Crystal & System & Functional & Remark & E$_{bind}$ (> 0 if bound) relative to interstitial F 6.3 Å into amorphous InGaZnO$_4$, E$_F$ at VBM (a-InGaZnO$_4$) [eV] & E$_b$(F) referenced to F interstitial 6.3 Å inside a-InGaZnO$_4$, bound > 0, E$_F$ = midgap of a-InGaZnO$_4$ [eV] & Energy to release F to an interstitial site 6.3 Å into amorphous InGaZnO$_4$, Fermi level at the CBM of amorphous InGaZnO$_4$ [eV] \\
\hline
Sn on Ga's site with added F near the interface of amorphous Al2O3 on amorphous InGaZnO4 & 6.9 Å into the amorphous InGaZnO4 from interface 1 & HSE06 hybrid DFT & one site in one model; includes a wider rearrangement of the stack; not checked against measurements & -2.53 & 0.09 & 0.23 \\